First-principles data

Q: What does HSE06 give for La2NbReN6 (Pc)?
A: The computed band gap E_g is 1.26 eV.

Q: What does HSE06 give for LaAuCdAs2 (P3m1)?
A: The computed band gap E_g is 0.34 eV.

Task: estimate the HSE06 result for cubic Rb3Bi.
Answer: computed band gap E_g 0.64 eV

Task: estimate the HSE06+D3 result for chalcopyrite CuInSe2 (I-42d).
Answer: computed band gap E_g 0.93 eV
In the lab, it shows a band gap of 1.02 eV (chalcopyrite, approximate).